Calculated properties

HSE06 hybrid DFT gives GeRh2SiSr2 (space group P4mm) (-2% biaxial strain in the (001) plane) an electronic DOS in a window of about ±0.2 eV centered on the Fermi energy of 0.398 states/eV per atom.

r2SCAN meta-GGA gives Ta2VFe3 (space group R-3m) (+4.5% biaxial strain in the (0001) plane) (remark: doubtful) an electronic DOS in a window of about ±0.2 eV centered on the Fermi energy of 0.806 states/eV per atom, a spin polarization near the Fermi level of 24.31 %, a largest local magnetic moment (spin contribution) of 2.501 μ_B, an E_strain of 58.30 meV per atom and an average in-plane normal stress (+ tensile, − compressive) of 13.57 GPa.

DFT-LDA gives YReNi4 (space group F-43m) an electronic DOS in a window of about ±0.2 eV centered on the Fermi energy of 1.474 states/eV per atom, a spin polarization near the Fermi level of 1.97 % and a largest local magnetic moment (spin contribution) of 1.005 μ_B.

DFT (PBEsol) predicts that Ge2PtTi (space group Pmc21) has an electronic DOS in a window of about ±0.2 eV centered on the Fermi energy of 0.578 states/eV per atom.

WC predicts that AuTa2 (space group Fmmm) has an electronic DOS in a window of about ±0.2 eV centered on the Fermi energy of 0.649 states/eV per atom and a mean Fermi velocity ⟨vF⟩ of 5.042 10⁵ m/s.

WC gives Pt3Sb4Sr2 (space group P-4m2) an electronic DOS in a window of about ±0.2 eV centered on the Fermi energy of 0.431 states/eV per atom.

r2SCAN meta-GGA predicts that Sr2Pd2Al (space group Fdd2) (-1% biaxial strain in the (001) plane) has an electronic DOS in a window of about ±0.2 eV centered on the Fermi energy of 0.514 states/eV per atom, an E_strain of 1.587 meV per atom and an average in-plane normal stress (+ tensile, − compressive) of -0.990 GPa.

r²SCAN+rVV10 gives I3OW (space group C2/m) (on the lattice of WOBr3) an electronic DOS in a window of about ±0.2 eV centered on the Fermi energy of 0.649 states/eV per atom.

DFT-LDA predicts that CGaSc2Y (space group P4/mmm) (on the lattice of YSc2AlC) has an electronic DOS in a window of about ±0.2 eV centered on the Fermi energy of 0.287 states/eV per atom.

DFT (PBEsol) gives VS (space group Fm-3m) (remark: not the ground state) an electronic DOS in a window of about ±0.2 eV centered on the Fermi energy of 1.603 states/eV per atom, a mean Fermi velocity ⟨vF⟩ of 2.643 10⁵ m/s, a spin polarization near the Fermi level of 53.69 %, a largest local magnetic moment (spin contribution) of 1.480 μ_B and an E − E(Pnma) of 424.6 meV per atom.

r²SCAN+rVV10 gives GaNV3 (space group Cmcm) an electronic DOS in a window of about ±0.2 eV centered on the Fermi energy of 0.741 states/eV per atom.

r2SCAN meta-GGA predicts that CN4Ta5 (space group R-3m) (remark: doubtful) has an electronic DOS in a window of about ±0.2 eV centered on the Fermi energy of 0.366 states/eV per atom.